Computed values

PBEsol gives AlGaAu2Ca (I-4m2) (at the lattice parameters of CaZn2GaAl) a DOS within ~0.2 eV of E_F of 0.442 states/eV per atom, an isotropically averaged Drude plasma energy of 6.486 eV, an intraband plasma frequency ω_p (E ∥ ab) of 6.796 eV, a Drude plasma frequency for light polarized along c of 5.817 eV, an orientationally averaged ρλ figure of merit of 9.817 10⁻¹⁶ Ω m² and a basal-plane ρλ of 8.889 10⁻¹⁶ Ω m².
vdW-DF3-opt1 predicts that GaY5 (P4/mmm) has a DOS within ~0.2 eV of E_F of 1.305 states/eV per atom.
HSE06 gives Ga2PdLaSi (Imm2) a DOS within ~0.2 eV of E_F of 0.193 states/eV per atom, a polycrystalline shear modulus in the Voigt-Reuss-Hill approximation of 50.87 GPa, a Hill Young's modulus E_H of 130.7 GPa, an isotropic Poisson ratio (VRH) of 0.285, a polycrystalline longitudinal elastic wave velocity v_l of 4.835 km s⁻¹ and a transverse wave speed c_T in a polycrystalline solid of 2.652 km s⁻¹.
r2SCAN predicts that MoAlSiN (P63mc) has a DOS within ~0.2 eV of E_F of 0.478 states/eV per atom.